First-principles data

rev-vdW-DF2 run on tetragonal cerium tetraboride [P4/mbm, tetragonal] finished: lattice parameter a = 7.163 Å, cell parameter along the c axis = 4.067 Å [experiment: a = 7.202, c = 4.093 Å (tetragonal)]
BLYP run on BiVO2(SeO3)2 [P21/c] (remark: it relaxed far from the starting structure) finished: lattice parameter a = 7.844 Å, lattice parameter b = 7.264 Å, cell parameter along the c axis = 40.134 Å, β angle = 90.91 degrees